DFT results

We ran DFT-PBEsol on Mg3ZnO4 (P2_1/m) and found that its calculated bandgap is 3.11 eV.